Calculated properties

A Ni-on-Y substitution (Ni_Y) in cubic yttrium(III) oxide (space group #206) (charge 0, spin 1/2, on the Y site with 6 O at a mean 2.28 Å, about Ci symmetry, nucleus: Ni with 4 O at 2.00 Å, part of the defect and with the most spin) was studied in HSE06 (remark: transition-metal guests' couplings missed their lab check; much of the isotropic part may be the PAW potential's error; the orbital term is left out, and may be large), where its ⁶¹Ni isotropic hyperfine coupling constant a_iso equals 6.85 MHz.